First-principles data

1. H elimination from cyclo[CH2CHCHCHCHCH]* to give C6H6* and H* on the (111) facet of Rh: rev-vdW-DF2 C-H distance in the transition state (breaking bond) 1.51 Å, magnitude of the transition state's imaginary frequency (rigid slab) 865 cm-1, net Bader charge on the adsorbate in the transition state -0.09 e, zero-point correction to the forward barrier -0.13 eV
2. N2H4* + F* → NH2NH* + HF* step on the (111) surface of Mo: rev-vdW-DF2 N-H distance in the transition state (breaking bond) 1.99 Å, H-F distance in the transition state (forming bond) 0.99 Å, magnitude of the transition state's imaginary frequency (rigid slab) 403 cm-1, net Bader charge on the adsorbate in the transition state -0.67 e, zero-point correction to the forward barrier -0.10 eV
3. gaseous RhHCl2, name: dichlorohydridorhodium: ωB97M-V without VV10//ωB97X-D3(BJ) (remark: a ground state's spin is unsure) dipole moment 0.21 D
4. amorphous 5:1:6 indium-gallium-zinc oxide, In atom (bonded to 4 O; 3.89 Å from the defect) at an O vacancy (charge +2; the missing O was bonded to 2 In and 1 Ga; nearest metals In at 2.2 Å, Ga at 2.5 Å, Zn at 3.2 Å, Zn at 3.3 Å and In at 3.3 Å): DFT (r2SCAN) (remark: such values missed their lab check, which had only other elements; a learned potential made the glass; includes a lasting rearrangement of the glass; the sign means little, as η is near 1) quadrupole coupling C_Q of ¹¹⁵In -184 MHz, field-gradient asymmetry η 0.93
5. a-InGaZnO4 (low density, 4.75 g/cc), Ga atom (bonded to 4 O; 3.48 Å from the defect) at an O vacancy holding one H (charge -1; as H on metal; the missing O was bonded to 1 In, 2 Ga and 1 Zn; nearest metals Ga at 1.9 Å, Ga at 2.2 Å, In at 2.3 Å, Ga at 2.9 Å and Zn at 3.0 Å): DFT (r2SCAN) (remark: not checked against measurements; a learned potential made the glass; metals trap two of the electrons, and in HSE06 such forms are almost never as stable as charge +1; without the cell's charged background, about 0.2 eV higher per unit of positive charge; with the core hole its sign may differ) initial-state Ga 1s binding-energy shift (relative to its element's mean in the defect-free film) -0.19 eV, initial-state Ga 1s binding-energy shift (relative to the same atom without the defect) -0.09 eV
6. aqueous conversion of [Co(C3H10N2)(H2O)4]²⁺ (octahedral, quartet, ligand bound by 2 amine N) to [Co(C3H10N2)(H2O)3]²⁺ (trigonal bipyramidal, quartet, ligand bound by 2 amine N), balanced by liquid water; ligand, in any protonation state: 1,3-diaminopropane: ωB97M-V/SMD//B3LYP-D4 with no outer waters (remark: not checked against measurements) standard Gibbs energy change at 25 °C 13.0 kJ/mol
7. an O vacancy near the interface of amorphous Al2O3 on bixbyite In2O3(001), 0.0 Å into the bixbyite In2O3 from interface 1, at a site bonded to 1 Al + 2 In: hybrid DFT (HSE06) (remark: one site in one model; not converged with the cell's size; this method missed its lab check; includes rebonding) mass-weighted displacement ΔQ between the charge states (+2/0) 15.4 amu^½ Å
8. zinc-blende GeSi in F-43m, Ni on Si's site, with the pure elements as reservoirs: r²SCAN with HSE06 band edges (remark: not checked against measurements) formation energy with Fermi level in mid gap 1.62 eV, most stable charge with Fermi level in mid gap 0.00 e